Calculated properties

Crystal & Symmetry & Functional & Shear modulus [GPa] & Young's modulus [GPa] \\
\hline
Ti$_{2}$Pd$_{2}$Pt & Cmcm, orthorhombic & r²SCAN & 45 & 124 \\
wurtzite-derived orthorhombic zinc tin nitride & Pna2$_{1}$, orthorhombic & GGA-PBEsol & 67 & 174 \\
ScTa2C3 & P-3m1 & r²SCAN & 210 & 501 \\
MoGaAl & P3$_{2}$12, trigonal & r2SCAN+rVV10 & 41 & 113 \\
CaBe$_{2}$(NH$_{3}$)$_{2}$F$_{6}$ & P-3, trigonal & r2SCAN+rVV10 & 20 & 48 \\
CaCoP & Pnma & r²SCAN & 35 & 88 \\
Ba$_{2}$LaFe$_{3}$O$_{8}$ & P4/mmm, tetragonal & r2SCAN+U & 72 & 184 \\
MgNiIr$_{4}$Zn$_{2}$ & Pmm2, orthorhombic & r²SCAN & 95 & 250 \\
KHf2TiN4 & R-3m & r²SCAN & 106 & 262 \\
ReAlSi & I4mm, tetragonal & r²SCAN & 183 & 432 \\
Cu$_{5}$V$_{12}$O$_{30}$ & P-1, triclinic & r2SCAN+U & 42 & 110 \\
GaS$_{2}$ & P-1, triclinic & r2SCAN+rVV10 & 16 & 39 \\
LiSrCaAlSbSe2 & R-3m & r²SCAN & 31 & 76 \\
LiBeNbO$_{3}$ & P3m1, trigonal & r²SCAN & 122 & 298 \\
Li$_{2}$MnTiO$_{4}$ & Imma, orthorhombic & r2SCAN+U & 61 & 155 \\
TlNi2GeO3(AsO4) & R-3 & r2SCAN+U & 24 & 65 \\
K$_{2}$Pd$_{3}$Se$_{4}$ & Fmmm, orthorhombic & r²SCAN & 8 & 22 \\
YAuO3 & Pbcm & r²SCAN & 49 & 130 \\
K$_{16}$Cd$_{8}$OTe$_{15}$ & Pmc2$_{1}$, orthorhombic & r2SCAN+rVV10 & 7 & 19 \\
Eu$_{4}$ZrN$_{4}$ & C2/m, monoclinic & r²SCAN & 59 & 142 \\
AgUVO$_{6}$ & P2$_{1}$/c, monoclinic & r2SCAN+rVV10 & 26 & 68 \\
MgIn3SiAs4P & C222 & r²SCAN & 31 & 79 \\
KW$_{4}$N$_{5}$ & P4/mmm, tetragonal & r2SCAN+rVV10 & 121 & 284 \\
KBa2LaPd4 & P21/m & r²SCAN & 12 & 32 \\
Nb3Ge2N2 & P-6m2 & r²SCAN & 69 & 186 \\
MnRh5Al2 & P4/mmm & r²SCAN & 92 & 241 \\
LuTa$_{3}$Re$_{3}$Os & R-3m, rhombohedral & r²SCAN & 127 & 327 \\
RbSnGeSiP$_{3}$ & I4/m, tetragonal & r2SCAN+rVV10 & 11 & 27 \\
KDySe$_{2}$ & R-3m, rhombohedral & r2SCAN+rVV10 & 28 & 69 \\
V$_{5}$HTe$_{4}$ & I4/m, tetragonal & GGA-PBEsol & 40 & 99 \\
ZnBe3Te4 & I-42m & r²SCAN & 37 & 91 \\
Na$_{2}$HfGeO$_{5}$ & Cmc2$_{1}$, orthorhombic & r2SCAN+rVV10 & 55 & 141 \\